1. AlAu$_{2}$Hf (10$\bar{1}$0) surface (P6$_{3}$/mmc, #194), film thickness 11.4 Å: HISS (remark: doubtful: it includes the strain energy of another functional's geometry) surface energy 2.0 J/m2
2. CuCoGaO4 (Imma), Mn substituting for Co, 1 in 4: DFT (r2SCAN) (remark: not the ground state; doubtful) density of states within about 0.4 eV of the Fermi level 0.300 states/eV per atom, spin polarisation near the Fermi level -32.54 %, net spin moment of the cell 14.07 μB, largest spin moment on one atom 3.813 μB